DFT (r2SCAN) gives CaLaNi [Cmcm] a bulk modulus B of 31 GPa.
DFT (r2SCAN) gives Sc3Ru2Cu [P4/mmm] an absorptive part of the interband relative permittivity at 3 eV of 11 and an absorptive part of the interband relative permittivity at 5 eV of 11.
DFT (r2SCAN) gives UPdGa5 [P4/mmm] a 6d orbital population per U atom (occupied states) of 3.2, a normalized first moment of the occupied U 6d projected density of states about E_F of -3.47 eV, a 5f orbital population per U atom (occupied states) of 3.0, a normalized first moment of the occupied U 5f projected density of states about E_F of -0.87 eV, a 4d orbital population per Pd atom (occupied states) of 9.1 and a normalized first moment of the occupied Pd 4d projected density of states about E_F of -4.33 eV.
DFT (r2SCAN) predicts that CePdGe [P6_3/mmc] has a shortest Pd–Ge bond length of 2.52 Å and a shortest Ce–Pd bond length of 3.20 Å.